Calculated properties

- GaAl$_3$Te$_5$ (R32, No. 155): HSE calculated band-gap energy 1.65 eV
- silicon disulfide (SiS$_2$) (P4$_2$/nmc, No. 137): DD-RSH-CAM calculated band-gap energy 3.22 eV
- AgPb7Al16Se16S16 (P2): HSEsol calculated band-gap energy 0.43 eV
- zinc titanium nitride (ZnTiN$_2$) (Pmc2$_1$, No. 26): HSE calculated band-gap energy 2.24 eV
- Sr2AlO3Cl (P4/nmm): HSE calculated band-gap energy 5.36 eV
- SbO(PO4) (C2/c): DD-RSH-CAM with spin-orbit coupling calculated band-gap energy 7.26 eV
- Na$_2$Th$_8$(CN$_2$)$_5$N$_8$ (R$\bar{3}$m, No. 166): HSE calculated band-gap energy 2.86 eV
- CaAs2O6 (P-31m): HSE calculated band-gap energy 5.67 eV
- CsInF3 (Fm-3m): HSE calculated band-gap energy 3.87 eV
- LaBO3 (C2/c): HSE calculated band-gap energy 6.56 eV
- BiSbS$_4$ (Cmc2$_1$, No. 36): HSE calculated band-gap energy 1.58 eV
- CaAl2As2 (P63/mmc): HSE calculated band-gap energy 0.79 eV